| Formula | Space group | System | Theory | Remark | Result |
|---|---|---|---|---|---|
| electron-impact ion-pair formation from gas-phase YI2(OH) yielding YI2⁺ and OH⁻ | - | - | PBE0-D3(BJ)//ωB97X-D3(BJ) | not checked against measurements | thermochemical threshold energy at 0 K 10.31 eV |
| Mo3 Si1 | Pm-3n | freestanding 0.43 nm (110) film, 5 atomic layers, symmetric Si termination | RPBE on rescaled r2SCAN geometries | this method missed its lab check on elements' work functions | work function 4.45 eV |